Simulation summary

Task: estimate the RPBE on r2SCAN geometries result for W_Au at the (111) CTB in Au (Fm-3m) (remark: not checked against measurements).
Answer: segregation energy (on the site nearest the fault plane, negative if bound) 0.076 eV and segregation energy (on the lowest site near the fault, negative if bound) 0.035 eV

Task: estimate the r2SCAN on HSE06 geometries result for B on the Al site neighboring Sc on the Al site in wurtzite AlN (charge -1, spin 1/2, about C1 symmetry, nucleus: Sc with 5 N at 2.08 to 2.86 Å, part of the defect and with the most spin) (remark: transition-metal guests' couplings missed their lab check; the orbital term is left out, and may be large).
Answer: isotropic ⁴⁵Sc hyperfine coupling a 51.9 MHz and axial ⁴⁵Sc hyperfine coupling b (A∥ = a + 2b) 18.9 MHz

Q: What does ωB97M-V/C-PCM//B3LYP-D4 give for the aqueous cleavage of the Si-O bond of Si(OSiH3)2(O⁻)-OSiH3 (a cluster model of SiO2 in an alkali) by F⁻ (3 added explicit waters, c(etchant) = 1 mol/L, along the associative path) (remark: this method missed its lab check; a structure keeps a stray imaginary mode; continuum solvation is poor at so high a charge)?
A: The Gibbs energy barrier at 25 °C (largest rise from the reactants or any minimum reached first) is 67.2 kJ/mol and the log10 of the Eyring rate per bond in s⁻¹ (25 °C, 1 mol/L of etchant) is 1.0.

Q: What does r2SCAN+rVV10 give for the reaction La-O + H2 → La-H + H-O of one molecule with one La-O bond in La2Si2O7 in the amorphous state (one representative site: d(La–O) = 2.64 Å, attacked La neighbors 8 O, leaving O neighbors 1 Si + 3 La, ∠La–O–X = 94°, 98°, 113° from this bond) (remark: not checked against measurements; a learned potential made the glass; the search is unsure in glasses with a metal)?
A: The energy of the molecule beside the bond before it reacts (relative to the free gas and the empty glass) is 0.04 eV.

Task: estimate the DFT (PBEsol) result for the band of the Hf-O stretch of OH bonded to Hf (one mode per cell) at the reacting site before the step O-H* + Si2Cl6 → O-Si(SiCl3)Cl2* + HCl (SiCl3 = trichlorosilyl) on OH-covered monoclinic HfO2(-111) (2.3 terminal OH nm⁻², 2.3 bridging OH nm⁻²) (1.3 nm² surface cell).
Answer: mean length of the stretching bonds 2.049 Å

Q: What does r2SCAN with semicore states give for an O atom (bonded to 1 Ga and 3 Zn at 1.87 to 2.13 Å) (the higher in coupling of 2 such) in a-Ga-Zn-O (cation ratio Ga:Zn = 1:2) (pristine, quenched model 7) (remark: such values missed their lab check; a learned potential made the glass)?
A: The quadrupole coupling C_Q of ¹⁷O is 3.63 MHz.

Q: What does r2SCAN meta-GGA give for Ca on Y's site next to a vacancy of O in cubic Y2O3 (Ia-3) (charge +1, on the Y site with 6 O at 2.28 Å)?
A: The Bader charge of O (mean over 2 atoms 2.3 Å from the defect's centre) is -1.48 e, the Bader charge of O (mean over 2 atoms 2.7 Å from the defect's centre) is -1.46 e, the Bader charge of Y (mean over 2 atoms 3.0 Å from the defect's centre) is 2.16 e, the Bader charge of Y (one atom 3.3 Å from the defect's centre) is 2.13 e, the Bader charge of O (mean over 2 atoms 3.4 Å from the defect's centre) is -1.48 e and the Bader charge of O (one atom 3.5 Å from the defect's centre) is -1.45 e.

Task: estimate the r2SCAN+rVV10//rev-vdW-DF2 result for adsorbed AlH(N(CH3)3) on Ni2Al3(10-11) with Al termination (remark: the same calculation in rev-vdW-DF2 missed its lab check).
Answer: formation energy (against Al(s), CH4(g), NH3(g) and H2(g)) 1.60 eV